First-principles data

Rh (Fm-3m, No. 225), molybdenum as a solute on the (111) face, unreconstructed, with the B step (close-packed, with a triangular microfacet), on the vicinal (332) surface with terraces 12.3 Å wide, one Mo per 8.0 Å of step, with Mo in place of a step-edge Rh atom by PBEsol (remark: converged only to about 0.04 eV) => change in the work function from the clean surface's -0.01 eV
3C-SiC, iron at the carbon position, charge +3, 3 unpaired electrons, Fe relaxed off the site, like an interstitial beside a vacancy, no free-carrier scattering by PBEsol (partly with r²SCAN force constants) + T-matrix and Boltzmann transport (remark: the same calculation in r2SCAN missed its lab check on dopants that give free carriers; the defect's scattering is probably a little low; leaves out scattering by the defect's spin or reorientation; may not be converged in the phonon mesh; from a small supercell, whose images affect the defect strongly) => lattice thermal conductivity at 300 K (1e17 defects/cm³) 480 W/(m K), lattice thermal conductivity at 300 K (1e18 defects/cm³) 455 W/(m K), lattice thermal conductivity at 300 K (1e19 defects/cm³) 335 W/(m K), lattice thermal conductivity at 300 K (1e20 defects/cm³) 160 W/(m K)
diamond-cubic Ge (Fd-3m), C on Ge's site next to S on Ge's site, at the measured lattice, charge +1, C3v symmetry by r2SCAN => mean distance from C to 3 Ge neighbours (for the defect's C, 64-site cell, one k-point) 1.995 Å, mean distance from S to 3 Ge neighbours (for the defect's S, 64-site cell, one k-point) 2.409 Å, net spin moment 1 μB
O vacancy with 2 H atoms added near the interface between amorphous Al2O3 and monolayer WSe2, 1.7 Å into the amorphous Al2O3 from interface 1 by HSE06+D3(BJ) (remark: one site in one model; this method missed its lab check) => isotropic Al-27 hyperfine coupling of the atom with the most spin (charge state +1) 993.9 MHz
bulk CaF2 (Fm-3m), etch reaction CaF2(s) + 2 HCOOH(g) → Ca(HCOO)2(g) + 2 HF(g) by r²SCAN+rVV10 => overall reaction energy per atom removed 3.77 eV
an O vacancy near the interface of SiO2 on relaxed Si0.5Ge0.5(001), 0.1 Å into the Si0.5Ge0.5 from interface 1, total charge 0, reaction: Si-Si + H2 → Si-H + H-Si by HSE06 (remark: one path at one site in one model; not checked against measurements) => reverse barrier 1.79 eV
a free-standing (100) film of 6 cation layers cut from α-PbO2-type (Pbcn) TiO2, indexed on a 4.5 × 5.5 × 4.9 Å cell, with 1 H2O taken up on each face per 27 Å² cell by r²SCAN+rVV10 (remark: not checked against measurements) => mean bond length of OH bound to 2 cations (at the surface) 2.01 Å, mean Bader charge of OH bound to 2 cations (at the surface) -0.59 e
corundum-type Ga2O3, chromium at the gallium position, neutral, 3 unpaired electrons by PBEsol => distance from Cr to O (the 3 nearest O) 1.96 Å, stretching force constant between Cr and O (the 3 nearest O) 5.9 eV/Å², distance from Cr to O (the 4th to 6th nearest O) 2.01 Å, stretching force constant between Cr and O (the 4th to 6th nearest O) 4.5 eV/Å²
a-In–Ga–Zn–O with cation ratio In:Ga:Zn = 1:3:6, O vacancy (charge 0) by r2SCAN (remark: not checked against measurements; a learned potential made the glass; with the core hole its sign may differ; some sites may ionize in a larger cell; some sites include a lasting rearrangement of the glass) => initial-state O 1s binding-energy shift (averaged over the O within 4 Å of the defect, relative to the same atoms without it, mean over 33 sites) 0.00 eV, initial-state O 1s binding-energy shift (averaged over the O within 4 Å of the defect, relative to the same atoms without it, lowest of 33 sites) -0.21 eV, initial-state O 1s binding-energy shift (averaged over the O within 4 Å of the defect, relative to the same atoms without it, highest of 33 sites) 0.14 eV, scatter (1σ) of the initial-state O 1s binding-energy shift (among 33 sites, each averaged over the O within 4 Å of the defect, relative to the same atoms without it) 0.07 eV
amorphous indium silicon oxide (In:Si = 5:1 in atomic ratio) with interstitial hydrogen, charge -1, as a hydroxyl whose O is bonded to In at 2.12 Å, In at 2.20 Å, with the next O 1.78 Å from H by r2SCAN (remark: a learned potential made the glass; this method's wavenumbers just missed their lab check) => harmonic O-H stretch wavenumber 3420 cm-1, O-H bond length 0.979 Å, Bader charge of H 0.60 e
gaseous WOCl4(thf)⁺, doublet, cation of: tetrachlorooxo(tetrahydrofuran)tungsten by ωB97X-D3(BJ) => Hirshfeld charge on the W atom 0.68 e, Hirshfeld charge on the lone O on the central W -0.20 e, least positive Hirshfeld charge on one Cl atom -0.01 e, most positive Hirshfeld charge on one Cl atom 0.04 e, Hirshfeld charge on the tetrahydrofuran ligand 0.43 e, Hirshfeld spin population on the W atom 0.01
gas-phase metathesis of YCl3 with SiH3N(CH3)2 to form Y(N(CH3)2)Cl2 and SiH3Cl by collision-limit rate theory on PW6B95-D3(BJ)//ωB97X-D3(BJ) (remark: not checked against measurements; no saddle was found, and the real rate may be far lower; the pair may be trapped as a complex) => log10 of an upper bound on the rate constant in cm³ molecule⁻¹ s⁻¹ (100 °C, high-pressure limit) -18.9, log10 of an upper bound on the rate constant in cm³ molecule⁻¹ s⁻¹ (200 °C, high-pressure limit) -17.0, log10 of an upper bound on the rate constant in cm³ molecule⁻¹ s⁻¹ (300 °C, high-pressure limit) -15.7, log10 of an upper bound on the rate constant in cm³ molecule⁻¹ s⁻¹ (400 °C, high-pressure limit) -14.8
hydroxylated α-cristobalite SiO2(101) (single silanols, 4.9 OH/nm²), band of the bend of OH bonded to Si (mixed with the Si-O stretch of OH bonded to Si; motion of the slab's own bonds; the 2nd highest in wavenumber of 3 such; one mode per cell) at the reacting site before the step Hf-O-H* + HfCl4 → Hf-O-HfCl3* + HCl (earlier: HfCl4 binds at O-H and loses Cl as HCl, then H2O replaces the grafted group's Cl with OH, releasing HCl (three times)), 1.6 nm² cell by PBEsol (remark: not checked against measurements) => infrared intensity (per cell, field normal to the surface) 5.5 km/mol
aqueous-phase scission of the titanium–oxygen bond in TiF3-OTi(OH)3 (a molecular model for TiO2) by the OH⁻ ion, 3 further explicit waters, etchant at 1 mol/L, hydrolysis by PBE0-D3(BJ)/SMD//B3LYP-D4 (remark: this method missed its lab check; rough, as its top isn't a saddle; the metal has fewer neighbors than in many solids, so may react far more easily than its film; the metal may hold too few waters; ωB97M-V's barriers on metals are below measured ones; forms with a further bridge, which can be much lower, were left out) => Gibbs energy barrier at 25 °C (largest rise from the reactants or any minimum reached first) 31.7 kJ/mol, log10 of the Eyring rate per bond in s⁻¹ (25 °C, 1 mol/L of etchant) 7.2
the reaction SiH3N(CH3)2* → SiH2N(CH3)2* + H* on Si-terminated CoSi2(111) precovered with 1.3 iPr-amd per nm², 1.49 nm² cell, iPr-amd: N,N'-diisopropylacetamidinate by harmonic transition-state theory on r²SCAN+rVV10//rev-vdW-DF2 (remark: the same calculation in rev-vdW-DF2 missed its lab check on clean surfaces' barriers; any barrier to entering the layer is left out; may be too fast, as any rise to the separated fragments isn't counted) => log10 of the reaction probability per collision from the gas (300 °C, if the layer doesn't block it) -5.8
reaction HI* + O* → OH* + I* on Al-terminated Ni2Al3(10-11) by r²SCAN+rVV10//rev-vdW-DF2 (remark: the same calculation in rev-vdW-DF2 missed its lab check) => activation barrier from the separately adsorbed reactants 0.11 eV